| Compound | Symmetry | System | Method | Result |
|---|---|---|---|---|
| Ti2NbRu3 | P4/mmm | - | PBEsol | out-of-plane (c-axis) ρλ product 25.13 10⁻¹⁶ Ω m² |
| TiAl2 | P-3m1 | - | PBEsol | out-of-plane (c-axis) ρλ product 10.05 10⁻¹⁶ Ω m² |
| nickel monoaluminide (NiAl) | P6_3/mmc | - | PBEsol | out-of-plane (c-axis) ρλ product 6.869 10⁻¹⁶ Ω m² |
| AlNiCu | P3m1 | - | PBEsol | out-of-plane (c-axis) ρλ product 8.103 10⁻¹⁶ Ω m² |
| Au2Cu2SnSb | I4mm | - | PBEsol | out-of-plane (c-axis) ρλ product 20.58 10⁻¹⁶ Ω m² |
| TaTi2C2N | P-3m1 | - | PBEsol | out-of-plane (c-axis) ρλ product 8.894 10⁻¹⁶ Ω m² |
| Hf2NbCN2 | I4mm | - | PBEsol | out-of-plane (c-axis) ρλ product 21.46 10⁻¹⁶ Ω m² |
| LaFe2Si2 | I4/mmm | constrained to the LaRu2Si2 lattice | PBE | out-of-plane (c-axis) ρλ product 11.48 10⁻¹⁶ Ω m² |
| Ir2Cu | I4/mcm | - | PBEsol | out-of-plane (c-axis) ρλ product 4.962 10⁻¹⁶ Ω m²; G_VRH 51.55 GPa; E_Hill 145.8 GPa; elastic constant C11 334.3 GPa; elastic constant C12 257.6 GPa; elastic constant C13 233.0 GPa |
| PdSTe | P3m1 | - | PBE+D3(BJ) | out-of-plane (c-axis) ρλ product 16.50 10⁻¹⁶ Ω m² |
| NaMg2As2 | R-3m | - | rev-vdW-DF2 | out-of-plane (c-axis) ρλ product 12.57 10⁻¹⁶ Ω m² |
| Si5C | P3m1 | - | PBEsol | out-of-plane (c-axis) ρλ product 91.79 10⁻¹⁶ Ω m² |
| ordered ZrTeSe0.5S0.5 | P3m1 | - | PBE+D3(BJ) | out-of-plane (c-axis) ρλ product 404.9 10⁻¹⁶ Ω m² |
| Pt2Al3 | P-3m1 | at 12 GPa | PBE | out-of-plane (c-axis) ρλ product 26.93 10⁻¹⁶ Ω m² |
| Zr3CN | R3m | - | PBEsol | out-of-plane (c-axis) ρλ product 21.19 10⁻¹⁶ Ω m² |
| TiTaNbN3 | I4mm | constrained to the TiTaNbC3 lattice | PBEsol | out-of-plane (c-axis) ρλ product 6.504 10⁻¹⁶ Ω m² |